Simulation summary

The reaction GeH3C4H9(g) → GeH2C4H9* + H* (dissociative adsorption) at the two atoms of one dimer (bare Si and bare Si) on otherwise Cl-covered Si(001)-2×1 (2.36 nm² cell) was studied in HSE06-D3(BJ)//r2SCAN+rVV10 with a ωB97M-V cluster correction (remark: not checked against measurements), where its adsorption energy prior to reaction, negative for binding equals -1.17 eV and its product energy referenced to the separated reactants equals -2.48 eV.
Within HSE06-D3(BJ)//r2SCAN+rVV10, the reaction O-H* + TiI4 → O-TiI3* + HI (first ligand exchange) on (101) face of α-cristobalite (SiO2) bearing 4.9 single silanols (≡Si–OH) per square nanometre (calculated in a cell of 1.63 square nanometers) (remark: not checked against measurements) is found to have an adsorption energy prior to reaction (negative values indicate binding) of -1.00 eV, a reaction energy from separated reactants to separated products of -0.56 eV, a reaction energy from separated reactants to separated products at the most favorable site found of -0.64 eV, an energy of the adsorbed products relative to the separated reactants, prior to desorption of -1.07 eV and a desorption energy of the gaseous byproduct of 0.52 eV.